Simulation summary

B3LYP-D4/C-PCM with 12 explicit outer waters gives [OsO<sub>4</sub>](aq) (tetrahedral geometry, singlet state) (remark: a relaxation didn't converge) a mean Os–oxo bond distance of 1.705 Å, an average number of HBs donated to the outer solvating waters of 0.0 and a mean count of accepted hydrogen bonds from outer-sphere water of 1.